We ran LAK on r²SCAN geometries on an In atom (neighbours O at 2.01, 2.03, 2.05 and 2.12 Å; nearest metal In at 3.07 Å; 2.57 Å from the defect) at an O vacancy with one H 3.9 Å away (charge 0; as H on metal; the missing O was bonded to 1 In, 2 Ga and 1 Zn; the metals nearest to the vacant site are In at 2.0 Å, Zn at 2.3 Å, Zn at 2.4 Å, In at 2.6 Å and Zn at 3.5 Å) in low-density amorphous InGaZnO4 (5.24 g/cm³) (remark: not checked against measurements; a learned potential made the glass; it may ionize in a larger cell; the isotropic part lacks core polarization; this form is never the stable one in HSE06) and found that its isotropic hyperfine constant A_iso of ¹¹⁵In is 347 MHz, its smallest-magnitude principal value of the ¹¹⁵In hyperfine tensor is 342 MHz, its principal hyperfine parameter Aii of ¹¹⁵In (second largest in magnitude) is 342 MHz and its ¹¹⁵In hyperfine coupling tensor principal component (largest in magnitude) is 357 MHz.